Relaxed structures from a DFT study of the gas-phase insertion WCl5 + GeH2 → W(GeH2Cl)Cl4

They can include metastable forms and fragments. Learned potentials proposed many of the starting structures.

A free molecule (5 Cl, 1 Ge, 2 H and 1 W atoms, doublet), relaxed in ωB97X-D3(BJ):
9
pbc="F F F"
W 0.441 -0.477 -0.798
Cl -1.043 0.855 -1.941
Cl 2.39 0.107 -1.741
Cl 1.142 -1.869 0.89
Cl -0.433 -2.267 -1.847
Cl 1.055 1.602 0.726
Ge -0.839 0.525 1.151
H -0.737 -0.009 2.581
H -1.976 1.534 0.978

The reactants' complex (5 Cl, 1 Ge, 2 H and 1 W atoms, doublet), relaxed in ωB97X-D3(BJ):
9
pbc="F F F"
W 0.428 -0.345 -0.672
Cl -0.448 1.618 -1.449
Cl 1.219 0.815 1.346
Cl 2.498 -0.153 -1.478
Cl -0.866 -1.44 -2.151
Cl 0.672 -2.322 0.472
Ge -0.99 0.356 2.047
H -1.456 1.753 1.46
H -1.057 -0.282 0.425
